Computed values

## Al3CoO6 (space group R3)
PBEsol, at 300 K with vibrations results
vibrationally corrected PBEsol equilibrium volume at 300 K: 8.63 Å³/atom

## CrIBr2 (space group C2/m)
r²SCAN+rVV10 results
theoretical direct gap Eg^dir: 1.69 eV

## TaNb2Os4Ir (space group Pm)
DFT-r2SCAN results
ΔEf: -0.29 eV per atom

## Pt2CdMgO6 (space group R3)
DFT-r2SCAN results
magnetization M: 0.00 Bohr magnetons per atom